DFT results

scalar-relativistic CCSD(T) predicts that an isolated pair of neutral Na and Hf atoms (lowest electronic state found, head-on collision, by centre-of-mass energy) (remark: not checked against measurements; lacks spin-orbit coupling, which matters here; less sure, as one determinant describes the pair poorly) has a distance of closest approach at 1 eV of 2.332 Å.

DFT-LDA gives the tetragonal polymorph of ZrO2 (P42/nmc) with germanium replacing 6.25% of the host cations (Zr30Ge2O64 SQS supercell, one configuration, matched to the polar phase's (001) plane at -3% biaxial strain, own lowest-energy orientation) (remark: the same calculation in r2SCAN+rVV10 missed its lab check) an energy difference from the polar Pca2_1 film, E − E_film(Pca2_1) of -60.3 meV per formula unit.

PBEsol ΔSCF on r2SCAN+rVV10 geometries gives a Cl atom (bonded to 3 W of the surface; one of 2 alike) of reacted AlCl3 (split into AlCl (on W) and 2 × Cl (on W)) on bare W(110) (coverage 0.88 per nm²) (remark: not checked against measurements; other products may be lower) a Cl 2p3/2 BE shift (after adding the work function of the surface without adsorbates, reference: Cl attached to Al in AlCl3 vapor) of -1.83 eV.

RPBE//rev-vdW-DF2 gives SiFI3(a) → SiFI2(a) + I(a) on the Si-terminated (112) face of the tetragonal polymorph of WSi2 (remark: the saddle is mainly another motion than the bond's breaking; the reactant is unbound in this method, so this means little) a forward activation barrier from the adsorbed reactant of 0.34 eV.

r2SCAN meta-GGA gives GaAs:Ge (F-43m, N_Ge = 8.1×10²⁰ cm⁻³, 3.7% of Ga sites) (host at its undoped r2SCAN lattice constants, with an ordered array of neutral impurities) (remark: not checked against measurements) a calculated strain-only band gap change ΔEg on doping of -0.052 eV.

HSE06 hybrid DFT predicts that P21/c-phase Hf0.5Zr0.5O2 with 6.25% of cation sites La, 3.12% of cation sites Ge and 1.56% of O sites vacant to compensate charge (fully relaxed, single Zr15Hf14La2GeO63 SQS) (remark: not checked against measurements) has a one third of the trace of the optical dielectric tensor of 4.36.

r2SCAN meta-GGA gives a Sn atom occupying a Zn lattice site in indium gallium zinc oxide (ZnInGaO4) in R3m, no. 160 a net atomic charge of Sn from Bader analysis, defect charge state +2 of 2.47 e.

transition-state theory on r2SCAN+rVV10 gives tricarbonyl(trimethylenemethane)ruthenium adsorbed on a full inhibitor layer of aniline (bound by aniline → C6H6N* + ½ H2; 5.4 per nm²) on bare Cu(111) surface (1.48 nm² surface unit cell, gas-phase pressure of 10 Pa) (remark: not checked against measurements; with estimated vibrations) a log10(equilibrium coverage) of the molecularly adsorbed species at 250 °C, as a fraction of sites and with reactions neglected of -10.9.

r2SCAN ΔSCF on r2SCAN+rVV10 geometries predicts that a C atom (in C9H24HfN3; bonded to 3 H and C; one of 3 alike) of the adsorbed product of the step O-H* + Hf(NEtMe)4 → O-Hf(NEtMe)3* + HNEtMe on hydroxylated (-111) face of monoclinic-phase HfO2 bearing 2.3 terminal and 2.3 bridging OH groups per square nanometer (θ = 0.76 nm⁻²) (remark: its lab check passed, but had no case like this; the product may have lower forms) has an EB(C 1s) (adsorbate-free surface E_vac = 0, calibrated to one experimental line) of 289.96 eV.

PBEsol ΔSCF on r2SCAN+rVV10 geometries predicts that a C atom (in C4H10AlO; bonded to H, O and 2 C) of the adsorbed product of the step O-H* + AlMe2(OiPr) → O-AlMe(OiPr)* + CH4 on hydroxyl-covered (0001) face of alpha-Al2O3 bearing 15.3 bridged OH groups per square nanometre (θ = 0.73 nm⁻²) (remark: not checked against measurements; the product may have lower forms) has a C 1s binding energy shift relative to C bonded to H, O and 2 C in gas-phase AlMe2(OiPr) of -1.45 eV.

HSE06 on r2SCAN geometries gives an O atom (bonded to 2 In and 2 Zn; 2.94 Å from the defect) at an O vacancy (charge 0; the missing O was bonded to 2 In and 3 Zn; nearest metals Zn at 1.7 Å, In at 2.0 Å, Zn at 2.2 Å, Zn at 2.6 Å and In at 2.6 Å) in amorphous indium zinc oxide with an atomic In:Zn ratio of 1:1 (remark: such values missed their lab check; a learned potential made the glass) a C_Q(¹⁷O) of -4.09 MHz.

rev-vdW-DF2//r2SCAN+rVV10 gives the reaction EtSH → SEt* + H* (by S-H scission, on the surface's metal atoms; EtSH = ethanethiol) on bare (100) face of TiN (surface cell area 1.16 nm²) (remark: not checked against measurements) an adsorbed-product state energy with respect to the isolated reactants of -0.95 eV.

r2SCAN meta-GGA predicts that a near-interface H-decorated C_Si defect in the polar-face SiO2/4H-SiC stack (3.2 Å deep in 4H-SiC, interface 1, Si-face (0001) 4H-SiC/SiO2) (remark: one site in one model; not checked against measurements) has a binding energy (positive if bound) relative to interstitial H 7.0 Å into the 4H-SiC (Fermi level at the CBM of 4H-SiC) of 1.92 eV.

r2SCAN meta-GGA gives cleavage along the (111) plane of tantalum monocarbide (TaC) in Fm-3m, no. 225 (fracture surfaces ending in C and Ta layers respectively, originally 1.29 Å apart) a cleavage stress σ at an opening of 0.15 Å (unrelaxed) of 31.7 GPa, a cleavage stress σ at an opening of 0.3 Å (unrelaxed) of 52.7 GPa, a cleavage stress σ at an opening of 0.45 Å (unrelaxed) of 64.7 GPa, a cleavage stress σ at an opening of 0.6 Å (unrelaxed) of 69.9 GPa, a cleavage stress σ at an opening of 0.67 Å (unrelaxed) of 70.4 GPa and a cleavage stress σ at an opening of 0.8 Å (unrelaxed) of 68.8 GPa.

r2SCAN on HSE06 geometries gives interstitial As in cubic gallium(III) arsenide (charge 0, spin 1/2, about Cs symmetry, nucleus: As with 4 Ga at 2.43 to 2.48 Å, 4.63 Å from the atom with the most spin, mean of 2 alike) (remark: the sign means little, as η is near 1) an eQV_zz/h at the ⁷⁵As nucleus of 7.85 MHz.

r2SCAN+rVV10 predicts that the reaction Sc(HCOO)2* + F* + HCOOH(g) → Sc(HCOO)3* + HF(g) at a top Sc atom (originally bonded to 5 F) on five-coordinate site of ScF3(100) (1.62 nm² supercell) (remark: not checked against measurements; a state may be metastable) has an energy of reaction for ligand uptake of 0.09 eV.

r2SCAN meta-GGA gives an In atom (neighbours O at 2.11, 2.13, 2.16, 2.17 and 2.30 Å; H at 1.89 Å; nearest metal In at 3.16 Å; 1.89 Å from the defect) at interstitial H (charge -1; as H on metal; nearest metals In at 1.9 Å, In at 2.0 Å, In at 2.9 Å, In at 3.1 Å and In at 3.1 Å) in amorphous In2O3 (remark: such values missed their lab check, which had only other elements; a learned potential made the glass; usually not the lowest form at this charge) a ¹¹⁵In quadrupole coupling C_Q (eQV_zz/h) of -107 MHz and an asymmetry ηQ of the quadrupole coupling tensor of 0.66.

HISS gives oxygen-vacancy–nitrogen complex near the interface of an amorphous Al2O3 film on amorphous InGaZnO4 (in the amorphous Al2O3, 1.4 Å away from interface 2) (remark: one site in one model; not checked against measurements) an energy gain on capture of a free N atom (positive if bound) without change of the charge state +1 of 4.00 eV and an energy gain on capture of a free N atom (positive if bound) without change of the charge state 0 of 6.26 eV.

r2SCAN+rVV10//rev-vdW-DF2 gives the reaction H2* + F* → HF* + H* on Mo(321) (remark: not checked against measurements) a surface reaction energy ΔE, each adsorbate in its own cell of 1.14 eV.

r2SCAN ΔSCF predicts that an O atom (neighbours Zn at 2.08 Å (which has 5 O), Zn at 2.09 Å (5 O), In at 2.10 Å (5 O), In at 2.12 Å (5 O)) in amorphous indium zinc oxide with an atomic In:Zn ratio of 1:3 (non-defective cell, melt-quench realization 2) (remark: not checked against measurements; a learned potential made the glass) has an O 1s core-level binding energy shift relative to the O average in the defect-free film of -0.38 eV.

r2SCAN meta-GGA gives cobalt disilicide (CoSi2) in Fm-3m, no. 225 (fluorite structure, uniaxial compression along [100], other stress components relaxed) a lowest normal-mode frequency of a small supercell at 12% compression strain (center-of-mass translations omitted, negative for an unstable mode) of 1.97 THz.

ωB97M-V/SMD//B3LYP-D4 gives the first transition state in the aqueous oxidation of the Si-Si bond of Si(GeH3)2(OH)-SiH3 (a cluster model of SiGe) by peracetic acid (3 further explicit waters, etchant at 1 mol/L, multistep oxidation; at this point: Si-O forms and 2 H transfers) a WBI of the Si–Si bond to the leaving group of 0.94, an intrinsic atomic orbital partial charge on the central silicon atom of 0.69 e, a leaving-silicon IAO charge of 0.36 e and a bond order (Wiberg) of the nascent Si–O bond of 0.25.

r2SCAN-D4//ωB97X-D3(BJ) predicts that the unimolecular gas-phase decomposition of Ni(CO)3(N2) to Ni(CO)2(N2) + CO (remark: not checked against measurements) has a bond dissociation energy (BDE) at 0 K of 1.32 eV.

transition-state theory on optB88-vdW//r2SCAN+rVV10 predicts that (benzene)(1,3-cyclohexadiene)ruthenium adsorbed on a full inhibitor layer of acetic acid (bound by AcOH + OH* → C2H3O2* + H2O; 0.7 per nm²) on methylated a-SiO2 slab modeling SiOCH, bearing 2.8 Si-CH3 groups and 1.4 OH groups per nm² (1.45 nm² surface unit cell, gas-phase pressure of 10 Pa) (remark: not checked against measurements; one patch of a glass that a learned potential made; the slab may have a lower form; with estimated vibrations) has a log10(equilibrium coverage) of the molecularly adsorbed species at 250 °C, as a fraction of sites and with reactions neglected of -7.2.

RPBE at r2SCAN's lattice gives a S atom occupying a C lattice site next to a Ti atom occupying a Si lattice site in 4H-silicon carbide (4H host, defect with charge 0 and trigonal C3v symmetry) an average distance between the defect S atom and 3 neighboring Si atoms of 2.171 Å.

r2SCAN meta-GGA predicts that 1/6[11-2](111) slip in platinum (Pt) in Fm-3m, no. 225 (εzz = +3% (z ∥ plane normal), enthalpy at the corresponding fixed σzz) (remark: not checked against measurements) has a theoretical shear strength from the maximum slope of the γ-surface slip path, with relaxation only perpendicular to the slip plane of 2.41 GPa and a generalised stacking fault energy at complete slip, with relaxation restricted to the normal direction of 247 mJ/m².

ωB97M-V//ωB97X-D3(BJ) gives gaseous Ru(PhEt) (name: (ethylbenzene)ruthenium) (remark: not checked against measurements) an ionisation energy (vertical) of 5.99 eV, an adiabatic ionization potential of 5.96 eV, an EA (vertical) of 0.22 eV, an adiabatic EA of 0.27 eV and an E(neutral) − E(anion) at the anion's equilibrium geometry of 0.23 eV.

optB88-vdW//rev-vdW-DF2 predicts that the cleavage of chain-like *C6 into 2 *CCC on the (10-15) facet of Ru (chain-C6: a chain of bare carbon atoms) (remark: the same calculation in rev-vdW-DF2 missed its lab check) has a forward activation barrier from the adsorbed reactant of 1.03 eV.

RPBE on rescaled rev-vdW-DF2 geometries gives Ni2Si(100) (δ phase, Ni termination) with P on one top-plane Ni site (lattice constants ordered b < a < c) (remark: the same calculation in rev-vdW-DF2 missed its lab check on pure metals; the clean slab may be magnetic; metastable, as the impurity lies lower away from the site) an incorporation energy of P in place of Ni (P supplied by gaseous PH3 minus 3/2 H2, removed atom added to the ferromagnetic Ni crystal) of 0.00 eV.

CCSD(T)//ωB97X-D3(BJ) gives the gas-phase dissociative electron attachment e⁻ + AlH2(OMe) → AlH2 + OCH3⁻ (remark: not checked against measurements) a thermochemical onset at 0 K of 3.47 eV.

rev-vdW-DF2 predicts that H* on Rh(111) with 6.0 pre-adsorbed CH3C* per nm² (supercell area of 1.01 nm²) has a shortest adsorbate-to-substrate H–Rh bond distance of 1.85 Å.

a collision-limit estimate on PBE0-D3(BJ) gives the gas-phase reaction [Zn(NEtMe)2]2 → 2 Zn(NEtMe)2 (remark: not checked against measurements) a log10 of the upper limit to the high-pressure-limit rate constant (s⁻¹) at 200 °C of 3.5, a log10 of the upper limit to the high-pressure-limit rate constant (s⁻¹) at 300 °C of 6.5 and a log10 of the upper limit to the high-pressure-limit rate constant (s⁻¹) at 400 °C of 8.6.